Computed values

Task: estimate the B3LYP-D4/C-PCM result for the intermediate (IM) on the aqueous-phase pathway for Si–N bond breaking by HF in the Si(OH)3-NHBH2 cluster model of SiBN (3 further explicit waters, etchant at 1 mol/L, associative path; at this point: adduct).
Answer: Si-N distance (bond to the leaving group) 1.770 Å, Si-F distance (new bond) 1.746 Å and angle between the new bond and the bond to the leaving group 89 degrees

Task: estimate the B3LYP-D4/C-PCM result for the second intermediate in the aqueous cleavage of the Si-N bond of Si(NHSiH3)(NH2)2-NH2 (a cluster model of silicon nitride) by F⁻ (3 further explicit waters, etchant at 1 mol/L, associative path; at this point: adduct).
Answer: Si-N distance (bond to the leaving group) 1.990 Å, Si-F distance (new bond) 1.740 Å and angle between the new bond and the bond to the leaving group 179 degrees